Calculated properties

Calculations on monoclinic In2GaAlS6 (space group C2/c) with r2SCAN yield a per-atom electron population of the occupied Al(3p) states of 1.5, a per-atom electron population of the occupied S(3p) states of 4.6 and a sulfur 3p band centre (filled states only, valence band top at zero) of -2.21 eV.

Calculations on Lu3ScO6 (space group R-3) with r2SCAN yield a per-atom electron population of the occupied Lu(5d) states of 1.2, a lutetium 5d band centre (filled states only, valence band top at zero) of -2.41 eV, a per-atom electron population of the occupied Lu(4f) states of 14, a lutetium 4f band centre (filled states only, valence band top at zero) of -1.46 eV, a per-atom electron population of the occupied Sc(3d) states of 1.2 and a scandium 3d band centre (filled states only, valence band top at zero) of -2.41 eV.

Calculations on C4H12Br4PtS2 (space group P21/c) with r2SCAN+rVV10 yield a per-atom electron population of the occupied Pt(5d) states of 8.3, a platinum 5d band centre (filled states only, valence band top at zero) of -3.33 eV, a per-atom electron population of the occupied C(2p) states of 3.4, a per-atom electron population of the occupied H(1s) states of 0.6, a hydrogen 1s band centre (filled states only, valence band top at zero) of -4.94 eV and a per-atom electron population of the occupied S(3p) states of 3.9.

With r2SCAN, we obtain for hexagonal YCo6Si6 (space group P6/mmm) a per-atom electron population of the occupied Y(4d) states of 2.6, a centre of gravity of the occupied Y 4d states with respect to the Fermi energy of -3.98 eV, a per-atom electron population of the occupied Co(3d) states of 8.0, a centre of gravity of the occupied Co 3d states with respect to the Fermi energy of -2.03 eV, a per-atom electron population of the occupied Si(3p) states of 2.8 and a centre of gravity of the occupied Si 3p states with respect to the Fermi energy of -4.37 eV.

With r2SCAN+rVV10, we obtain for triclinic C10H16Cu2I2NP (space group P-1) a per-atom electron population of the occupied C(2p) states of 2.9, a carbon 2p band centre (filled states only, valence band top at zero) of -5.86 eV, a per-atom electron population of the occupied P(3p) states of 2.7, a phosphorus 3p band centre (filled states only, valence band top at zero) of -4.48 eV, a per-atom electron population of the occupied I(5p) states of 5.5 and an iodine 5p band centre (filled states only, valence band top at zero) of -2.41 eV.

With r2SCAN, we obtain for hexagonal Sc4C2BiS (space group P-6m2) a per-atom electron population of the occupied Bi(6p) states of 3.6, a centre of gravity of the occupied Bi 6p states with respect to the Fermi energy of -3.17 eV, a per-atom electron population of the occupied S(3p) states of 4.8 and a centre of gravity of the occupied S 3p states with respect to the Fermi energy of -4.34 eV.

Calculations on tetragonal Ti2NbGe (space group P4/mmm) with r2SCAN yield a per-atom electron population of the occupied Ge(4p) states of 3.2 and a centre of gravity of the occupied Ge 4p states with respect to the Fermi energy of -3.22 eV.

Calculations on orthorhombic La5Co5Ga (space group Cmcm) with r2SCAN yield a per-atom electron population of the occupied La(5d) states of 2.4, a centre of gravity of the occupied La 5d states with respect to the Fermi energy of -1.85 eV, a per-atom electron population of the occupied La(4f) states of 0.2, a centre of gravity of the occupied La 4f states with respect to the Fermi energy of -1.38 eV, a per-atom electron population of the occupied Co(3d) states of 7.8 and a centre of gravity of the occupied Co 3d states with respect to the Fermi energy of -2.00 eV.